Calculated properties

- trigonal K3MgCd2F9 (space group #164): PET-MAD-S 1.6 (machine-learned potential) (remark: doubtful: the cell and its end members may not have kept one structure) KMgF3–KCdF3 mixing energy (Pm-3m endmembers as reference) -1.467 meV/atom
- K3Mg2CdF9 (space group P-3m1): HSEsol (remark: doubtful: it includes the strain energy of another functional's geometry) KMgF3–KCdF3 mixing energy (Pm-3m endmembers as reference) 2.015 meV/atom